DFT results

## tetragonal Zn2Ni9Fe (space group P4/mmm, no. 123)
PBEsol+SOC results
magnetic moment: 0.53 μ_B/atom

## CsMnFeO6 (space group P-31c)
DFT-HSE06 results
remark: not the ground state
magnetic moment: 0.44 μ_B/atom